At the optB88-vdW level, hexagonal Ga3PtZr2 (space group P6_3/mmc, No. 194) shows a N(E) within ~0.4 eV of E_F of 0.756 states/eV per atom.
At the DFT-r2SCAN level, the neutral V_Ti defect (next to 4 Cu and 8 Ti) in tetragonal CuTi3 (space group P4/mmm, No. 123) (32-atom cell) (remark: doubtful: the average over energy may be far from the value at the Fermi level itself, and can even change the other way) shows a N(E) within ~0.4 eV of E_F of 0.973 states/eV per atom.
At the r2SCAN+D3(BJ)-ATM level, a neutral V vacancy in AgVF6 (space group R-3) (32-atom cell) shows a net spin magnetic moment per cell of 1 μB and a largest single-site spin moment (m_max) of 0.129 μB.
According to rSCAN, MoIr5 (space group Amm2) has a N(E) within ~0.4 eV of E_F of 0.788 states/eV per atom.
According to MACE-MPA-0 (machine-learned potential), cubic Zr2Hf6N (space group Fm-3m, No. 225) (remark: without LO-TO splitting) has a top zone-centre optical mode of 458 cm^-1.
According to PBEsol+DMFT, the neutral Co_Y defect in orthorhombic Co2YLa (space group Amm2, No. 38) (28-atom cell) has a long-time d-shell moment in the paramagnet (maximum over sites) of 1.432 μB and a largest instantaneous d-shell moment m_inst of 1.808 μB.
According to HSE06+D3(BJ), the neutral V_Se defect (site 2 of 6) in trigonal Zr3HfSe6Te2 (space group P3m1, No. 156) (36-atom cell, from the pure elements) (remark: doubtful: it includes the strain energy of another functional's geometry) has a formation enthalpy of 4.59 eV.
At the vdW-DF-cx level, the Au_Ag defect (site 2 of 4) in triclinic VAgO3 (space group P1, No. 1) (1 in 8) shows a calculated maximum gap around the Fermi energy of 1.369 eV and a calculated energy gap between occupied and unoccupied states of 1.369 eV.
According to PET-MAD-S 1.6 (machine-learned potential), Ti4In (space group Immm) has a lowest zone-centre optic mode frequency (negative when imaginary) of 105.4 cm^-1.
At the DFT-r2SCAN level, Cd substituting for Sn in Ti5Sn3 (space group P63/mcm) (1 in 12) shows a N(E) within ~0.4 eV of E_F of 0.838 states/eV per atom.
According to DFT-HSE06, tetragonal Cu2Au4Ni (space group I4/mmm, No. 139) has a ΔE_f of 0.05 eV atom⁻¹.
At the HSE12s level, tetragonal In3RhMg12 (space group P4/mmm, No. 123) shows a N(E) within ~0.4 eV of E_F of 0.376 states/eV per atom.